rVV10 gives a neutral native S interstitial in HfTaSSe₃ [P3m1, no. 156] (cell size N_atoms = 24) (remark: doubtful: the average over energy may be far from the value at the Fermi level itself, and can even change the other way) a D(E) averaged from about 0.4 eV below to about 0.4 eV above EF of 0.293 states/eV per atom.

HSE12s predicts that IrRh₆Zn [P4/mmm, no. 123] has a D(E) averaged from about 0.4 eV below to about 0.4 eV above EF of 0.607 states/eV per atom.

DFT-r2SCAN gives a neutral native Pt interstitial in Pt₅ZnAs [P4/mmm, no. 123] (cell size N_atoms = 28) a D(E) averaged from about 0.4 eV below to about 0.4 eV above EF of 0.490 states/eV per atom.

DFT-HSE06 predicts that Ti6C5O [C2/m] has a D(E) averaged from about 0.4 eV below to about 0.4 eV above EF of 0.207 states/eV per atom.

HISS predicts that a neutral Si-on-Fe antisite in FeCo₃Si₄ [R3, no. 146] (cell size N_atoms = 32) has a D(E) averaged from about 0.4 eV below to about 0.4 eV above EF of 0.090 states/eV per atom, a spin polarization ratio near the Fermi energy of 96.42 %, a total spin moment ms of the cell of 12 μ_B and a largest atomic spin magnetic moment of 1.349 μ_B.

DFT-PBEsol gives CrRh₆Sn [P4/mmm, no. 123] a D(E) averaged from about 0.4 eV below to about 0.4 eV above EF of 0.864 states/eV per atom, a spin polarization ratio near the Fermi energy of 12.47 % and a largest atomic spin magnetic moment of 0.954 μ_B.

rev-vdW-DF2 predicts that NbMo₃SSe₇ [P3m1, no. 156] has a D(E) averaged from about 0.4 eV below to about 0.4 eV above EF of 0.215 states/eV per atom.

rev-vdW-DF2 gives Y₅Rh₂Pt [Fmmm, no. 69] a D(E) averaged from about 0.4 eV below to about 0.4 eV above EF of 0.842 states/eV per atom.

OFR2 gives Ca₂Pt₆Si₃ [P31m, no. 157] a D(E) averaged from about 0.4 eV below to about 0.4 eV above EF of 0.386 states/eV per atom.

DFT-HSE06 gives a neutral Pt-on-Ga antisite (site 2 of 3) in Ba₂Pt₃PdGa₄ [C222, no. 21] (cell size N_atoms = 30) a D(E) averaged from about 0.4 eV below to about 0.4 eV above EF of 0.410 states/eV per atom.

r2SCAN+SOC predicts that a neutral native Ga interstitial in Pt₂GaSi [P2₁/m, no. 11] (cell size N_atoms = 32) has a D(E) averaged from about 0.4 eV below to about 0.4 eV above EF of 0.209 states/eV per atom.

HSE12 gives a neutral Ta-on-Ti antisite in Ta₂TiC₃ [P-3m1, no. 164] (cell size N_atoms = 48) a D(E) averaged from about 0.4 eV below to about 0.4 eV above EF of 0.251 states/eV per atom.